interstitial Si near the interface of SiO2 on Si3N4, 2.3 Å into the amorphous Si3N4 from interface 1, bonded to 2 N at charge +2, bonded to 1 N + 3 Si at charge -2 by DFT-r2SCAN (remark: one site in one model; includes a wider rearrangement of the stack; the defect moves or rebonds away from this site; not converged with the cell's size; the same calculation in HSE06 missed its lab check) => (-1/-2) charge transition level above the a-Si₃N₄ VBM 2.44 eV